## Ba₂N₂F in C2/c
DFT-PBEsol results
minimum optical phonon frequency ω_min at the Γ point (imaginary modes negative): 66.65 cm⁻¹

## Lu5InWO12 in P1
DFT-PBEsol results
minimum optical phonon frequency ω_min at the Γ point (imaginary modes negative): 73.43 cm⁻¹
direction-averaged optical dielectric constant: 4.877
orientationally averaged refractive index in the long-wavelength limit: 2.208

## Mg₂ZnO₃ in Cc, -2.4% (001) biaxial strain
DFT-r2SCAN results
minimum optical phonon frequency ω_min at the Γ point (imaginary modes negative): 110.0 cm⁻¹
direction-averaged optical dielectric constant: 3.204
orientationally averaged refractive index in the long-wavelength limit: 1.790

## AuSbS2 in Pnma
r²SCAN+D3(BJ) results
minimum optical phonon frequency ω_min at the Γ point (imaginary modes negative): -51.18 cm⁻¹

## Au3TaSe4 in P-43m
DFT-PBEsol results
minimum optical phonon frequency ω_min at the Γ point (imaginary modes negative): 32.38 cm⁻¹

## AgGaTe2O8 in C2/m
DFT-r2SCAN results
minimum optical phonon frequency ω_min at the Γ point (imaginary modes negative): 57.54 cm⁻¹

## chalcopyrite CdGeP₂, -3% (110) biaxial strain
DFT-HSE06 results
minimum optical phonon frequency ω_min at the Γ point (imaginary modes negative): 62.53 cm⁻¹

## ZrSe₃ in P2₁/m
GFN1-xTB (tight binding) results
minimum optical phonon frequency ω_min at the Γ point (imaginary modes negative): 47.10 cm⁻¹